DFT results

Hf2PtS6 (space group P-3m1), As substituting for S (site 3 of 3), 1 in 24 | rVV10 | substitution energy 2.83 eV
Mg8Ga (space group I4/mmm), Cd substituting for Ga, 1 in 8 | MACE-MPA-0 (machine-learned potential) | substitution energy 0.04 eV
Cu2ZnO4 (space group Fd-3m) | HSE06 | maximum spin magnetic moment on a single atom 1.005 μB
SnAg2Te3 (space group Cmc21), (110) surface plane, 20.2 Å film | HSE06 | E_vac − E_VBM 5.38 eV
IrCr (space group P4/mmm), (110) surface plane, 13.1 Å film | r2SCAN (remark: doubtful: the run may have ended in a false, metastable or unconverged electronic or spin state) | electron work function 4.92 eV
Y2RbCsSe4 (space group P-6m2) | LDA | theoretical largest eigenvalue gap in the neighborhood of the Fermi level 1.775 eV | theoretical energy gap between occupied and unoccupied states 1.775 eV
hexagonal CrSi2, Au-for-Cr substitution, 1 in 9 | LAK (remark: doubtful) | theoretical energy gap between occupied and unoccupied states 0.000 eV
NiRb2Sb2 (space group Cmcm), (100) surface plane, 11.0 Å film | LDA (remark: doubtful: it includes the strain energy of another functional's geometry) | E_surf 0.30 J m⁻²
CaCsSbBr6 (space group P312), (11-20) surface plane, 11.0 Å film | HSE06 | E_vac − E_VBM 7.13 eV
Sn2InPd2RhY3 (space group Amm2), (010) surface plane, 6.6 Å film | PBEsol | E_surf 1.45 J m⁻²
Ga2AuPt (space group Pmc21) | r2SCAN | mean atomic volume 16.7 A^3/atom
Hf2V2C3 (space group C2/m), (001) surface, 10.0 Å film | HSE06 (remark: doubtful) | electron work function 4.09 eV
Ag4Au4Pt (space group I4/mmm) | HSE06 | density of states within about 0.2 eV of the Fermi energy 0.222 states/eV per atom
IrTaTi2 (space group P4/mmm) | LDA (remark: doubtful: it includes the strain energy of another functional's geometry) | heat of formation -0.48 eV per atom
Ti3Si (space group Pm-3n) | r2SCAN | heat of formation -0.45 eV per atom
IrBa3O6 (space group C2/m) | r2SCAN | maximum spin magnetic moment on a single atom 1.652 μB